First-principles data

SevenNet-l3i5 (machine-learned potential) gives F substituting for O (next to 2 Ge) in GeSiN2O [Cm] (1 in 6) a substitution energy of 0.61 eV.
LDA predicts that m-zirconium dioxide(001) surface (10.4 Å slab) (remark: doubtful: it includes the strain energy of another functional's geometry) has a surface energy of 1.80 J/m2. Measurements on ZrO2 (monoclinic, P21/c) find a mean surface energy of 3.4 J/m² (surface enthalpy, anhydrous surface, averaged over facets, calorimetry on nanoparticles).
GLLB-SC gives w-aluminum nitride a calculated band gap of 6.54 eV. Measurements on it find a band gap of 6.28 eV (hexagonal, 0 K).
r2SCAN predicts that the (11-20) face of CuCrS2 (copper chromium disulfide) [R3m] (5.2 Å slab) (remark: doubtful: it includes the strain energy of another functional's geometry) has a surface energy of 0.81 J/m2.
PBEsol+U predicts that MgCdZn4O6 [Cm] (remark: doubtful: it includes the strain energy of another functional's geometry) has an energy of mixing from MgZn2O3 and CdZn2O3 in the Cmc21 structure of 9.579 meV/atom.
r2SCANh predicts that YInZn2Si2N6 [P1] (remark: doubtful: it includes the strain energy of another functional's geometry) has an energy of mixing from YZnSiN3 and InZnSiN3 in the Cc structure of 3.196 meV/atom.
MACE-MPA-0+D3(BJ) (machine-learned potential) predicts that WMoS3Te [Pmn21] has a bulk modulus of 53 GPa.
PBE+D3(BJ) predicts that AgCuIn2S4(100) surface [I-4] (11.2 Å slab) has an ionization energy of 4.99 eV.